[HSE06+D3] Na₂VTe₂ (R3̄m, no. 166): theoretical direct band gap = 2.69 eV, density ρ = 4.66 g/cm3, signed distance to the hull of all other phases (positive above) = 209 meV per atom
[GW (G0W0@r2SCAN)] GeSiC₂ (P4̄m2, no. 115), start: r²SCAN: theoretical band gap = 2.55 eV
[DFT (r2SCAN)] aluminum trifluoride (P4/nmm, no. 129): enthalpy of formation = -3.85 eV per atom [lab value: AlF3 (R-3c): formation enthalpy -1504 kJ/mol (298 K)]
[DFT (r2SCAN)] Sc2BeB3 (P6/mmm): density ρ = 3.33 g/cm3, signed distance to the hull of all other phases (positive above) = 86 meV per atom, cohesive energy Ec = 5.70 eV per atom, DOS at the Fermi level = 0.35 per eV per atom